DFT results

Compound	System	Functional	Remark	Interatomic distance between the newly bonded Ge and H atoms in the product [Å]
(111)-oriented germanium in which every top surface atom carries one H atom	etch step (*Ge)SiF3 + HF(g) + H2O(g) → *GeH + H2O(g) + SiF4(g) (HF breaking the last Si-Ge back bond, with H2O as the proton's relay), computational cell spanning 1.25 nm² in the surface plane	r2SCAN+rVV10	other bonds change too	1.54